First-principles data

Calculations on antiperovskite Ti$_{3}$TlC(100) with the study of adsorption in HSE06 (starting from r²SCAN's structures) yield an adsorption energy of H by HSE06 of -0.984 eV. Calculations on Sr$_{3}$AlSb$_{3}$(010) in Cmce, no. 64 (slab: large) with the study of adsorption in HSE06 (starting from r²SCAN+rVV10's structures) (remark: at this coverage) yield an adsorption energy of H by HSE06 of -0.76 eV.